First-principles data

According to r²SCAN, Ag6SeSF2 in P1 (remark: without LO-TO splitting) has a highest-frequency Γ mode without LO–TO splitting of 294 cm-1. According to r²SCAN, WNa4O5 in P-1 has a root mean square displacement (RMSD) of O along the crystallographic a axis at 298 K of 0.081 Å, a √⟨u_b²⟩ of O at 298 K of 0.086 Å and an rms displacement of O along c at 298 K of 0.086 Å. At the r2SCAN+rVV10 level, SbBO3 in P21/c (evaluated at temperature T = 300 K) shows a phonon thermal conductivity (κph) of 2.0 W m⁻¹ K⁻¹, a phonon thermal conductivity of the isotopically pure crystal of 2.0 W m⁻¹ K⁻¹, a κ_lat (grain size 100 nm) of 1.7 W m⁻¹ K⁻¹, a lattice thermal diffusivity αL of 0.95 mm²/s, an isochoric volumetric heat capacity of 2.09 MJ/(m³ K) and a Cv-weighted anharmonic phonon linewidth as % of frequency of 3.5. According to r²SCAN, TaInO4 in Pnc2 (evaluated at temperature T = 600 K) has a third- to second-order force ratio F3/F2 in percent at classical thermal displacements of 20, a % of heat-carrying phonon scattering from 4ph processes of 7 and a percent of lattice heat conduction due to interband phonon tunneling of 10.